Computed values

Compound; Space group; System; Method; Remark; Result
ordered PbHf₀.₅Ti₀.₅O₃; I4/m, no. 87; (001) biaxial strain, ε = -0.8%; GGA-PBEsol; -; relative change in the (001) interplanar spacing 0.635 %
CdMg₂Pt; P6₃/mmc, no. 194; -; GGA-PBEsol; -; average volume per atom 19.2 Å³/atom
CuRh; R3̄m, no. 166; -; PET-OMat-S (machine-learned potential); -; average volume per atom 13.2 Å³/atom
Ba₂O₆SnTa; P4/mmm, no. 123; -; GGA-PBE; -; average volume per atom 15.4 Å³/atom
CuAl3; C2/m; -; PET-OMat-S (machine-learned potential); -; "Hill shear modulus 29.99 GPa; VRH-averaged elastic modulus E 81.40 GPa; isotropic Poisson ratio (VRH) 0.357; vL (polycrystal) 5.808 km/s; transverse elastic wave velocity in the polycrystal 2.739 km/s; Debye temperature from elastic constants 372.1 K"
ordered Ge₀.₃Si₀.₇; Imm2, no. 44; (001) plane strained biaxially by +1.6%, remaining dimensions unchanged; GGA-PBEsol; doubtful: the gap is so narrow that the bands may be inverted; electron effective mass m* 0.23 m_0
GaAlB2As4; Pmm2; -; LDA; doubtful; density of states within about 0.2 eV of the Fermi energy 0.368 states/eV per atom
AlGa₂LuO₆; Cm, no. 8; -; TPSS; doubtful: it includes the strain energy of another functional's geometry; E_form -2.58 eV per atom
Cr₂Fe₁₀Lu; Immm, no. 71; -; GGA-PBE; -; maximum atom-resolved spin moment 2.350 μB
CO₈Si₂Sn; C2, no. 5; pressurized to 2 GPa; GGA-PBE; -; "cell length a 6.415 Å; b-axis length 6.405 Å; unit cell dimension c 7.059 Å; density 3.606 g/cm³; avg. NN distance rNN 1.564 Å; shortest center-to-vertex distance in the Si coordination polyhedron 1.632 Å"
Ga₄NP₃; R3m, no. 160; -; GGA-PBE; -; "Hill shear modulus 44.17 GPa; VRH-averaged elastic modulus E 113.0 GPa; second-order elastic constant C11 139.7 GPa; second-order elastic constant C12 67.01 GPa; second-order elastic constant C13 42.28 GPa; second-order elastic constant C33 186.9 GPa"
As₂Ba₂O₅; P2₁/c, no. 14; -; GGA-PBE; -; average volume per atom 18.5 Å³/atom